Computed values

With PBEsol, we obtain for Cu₃KS₂ (C2/m, No. 12) a minimum distance between any two atoms of 2.216 Å. With PBEsol, we obtain for Ni3Sn4 (C2/m) a minimum distance between any two atoms of 2.516 Å. With PBE, we obtain for AlBiO₃ (C2/m, No. 12) a minimum distance between any two atoms of 1.870 Å. With PBE, we obtain for Al₂GaAs₂P (Cm, No. 8) a minimum distance between any two atoms of 2.388 Å. With PBE, we obtain for Pt₄CrV (C2/m, No. 12) (remark: not the ground state) a minimum distance between any two atoms of 2.692 Å. With PBE, we obtain for InAg₃ (C2/m, No. 12) a minimum distance between any two atoms of 2.878 Å. Calculations on NiRuGeSi (P2₁, No. 4) with PBE yield a minimum distance between any two atoms of 2.412 Å. With r2SCAN, we obtain for the (110) surface plane of antifluorite Li₂S (film 8.1 angstroms in thickness) (remark: doubtful) a minimum distance between any two atoms of 2.375 Å. With PBEsol, we obtain for IrTiO₄ (P2₁/c, No. 14) a minimum distance between any two atoms of 1.936 Å. Calculations on CaC₂-II (C2/c, No. 15) with PBEsol yield a minimum distance between any two atoms of 1.261 Å. Calculations on CuAuHf₄ (C2/m, No. 12) with PBE yield a minimum distance between any two atoms of 2.890 Å. Calculations on BaTeO₃ (P2₁/m, No. 11) with r2SCAN yield a minimum distance between any two atoms of 1.869 Å. Calculations on CrFeSi₂ (P2₁, No. 4) with PBEsol yield a minimum distance between any two atoms of 2.233 Å. Calculations on SnGeO₄ (P2₁/c, No. 14) with PBEsol yield a minimum distance between any two atoms of 1.870 Å. With PBEsol, we obtain for IrWO₄ (P2₁/c, No. 14) a minimum distance between any two atoms of 1.934 Å. Calculations on Al₃Ag (C2/m, No. 12) with PBE yield a minimum distance between any two atoms of 2.794 Å.